DFT results

We ran PBEsol on r2SCAN+rVV10 geometries on a substrate-free Hf0.5Zr0.5O2 film with a thickness of 6 cation layers, cut parallel to the (001) plane of the polar Pca21 crystal (c-axis polar, Hf and Zr planes alternating, (1×2) cell, 2 OH⁻ adsorbed at the positive polar face and 2 H⁺ at the negative polar face, 1 Ca substituted for Hf and 1 O vacancy in each 53 Å² cell, dopants in the first cation layer of the negative polar face) (remark: the same calculation in r2SCAN+rVV10 missed its lab check; includes a rearrangement of a face with the dopants in the middle) and found that its segregation energy of Ca from the film's middle, negative if favorable is -0.986 eV per Ca.
We ran LDA on r2SCAN+rVV10 geometries on a free-standing HfO2 slab (parent phase: monoclinic P21/c, orientation: (001), cation layers: 6) (2×1 supercell, non-passivated, 1 Ca_Hf and 1 V_O in each 53 Å² cell, dopants placed in the outermost cation layer) (remark: the same calculation in r2SCAN+rVV10 missed its lab check) and found that its segregation energy of Ca from the film's middle, negative if favorable is -2.892 eV per Ca.